## non-crystalline In–Ga–Zn oxide with [In]:[Ga]:[Zn] = 5:1:6, In atom (bonded to 5 O at 2.09 to 2.20 Å), defect-free, melt-quenched sample 1
r²SCAN results
remark: such values missed their lab check, which had only other elements; a learned potential made the glass
C_Q (e²qQ/h) of ¹¹⁵In: 369 MHz
EFG tensor asymmetry: 0.28